DFT results

W4C3 in R3m by PET-OMat-S (machine-learned potential) => ΔE$_{f}$ 0.13 eV/atom
Hf$_{2}$RhZr in No. 123, -1.6% uniaxial strain parallel to [110] by rVV10 => density of states within about 0.2 eV of the Fermi energy 0.976 states/eV per atom, avg. Fermi velocity v$_{F}$ 3.315 10⁵ m/s, strain-induced change in total energy 2.094 meV per atom, longitudinal stress in uniaxial tension (+) or compression (−) -2.000 GPa
Al$_{2}$RuTi in No. 216, -1.2% (001) biaxial strain by r²SCAN => calculated band gap 0.61 eV
Ga4Al2N3P3 in C222 by PBEsol => mean atomic volume 15.2 Å^3/atom
Ag$_{2}$Cd$_{2}$P$_{4}$Sr$_{3}$ in No. 164 by r²SCAN (remark: without LO-TO splitting) => maximum zone-center phonon frequency (no LO-TO splitting) 261 cm⁻¹
Al$_{4}$FeNi$_{3}$ in No. 123 by PBEsol => density of states within about 0.2 eV of the Fermi energy 0.602 states/eV per atom, arithmetic mean of the Voigt and Reuss shear moduli 87.66 GPa, E$_{Hill}$ 225.9 GPa, C$_{11}$ 249.9 GPa, C$_{12}$ 136.7 GPa, C$_{13}$ 150.9 GPa
HgSiSr in No. 194, +1.6% uniaxial strain parallel to [0001] by SOGGA => strain-induced change in total energy 1.084 meV per atom
SeTa$_{3}$ in No. 223 by WC => mean atomic volume 17.2 Å^3/atom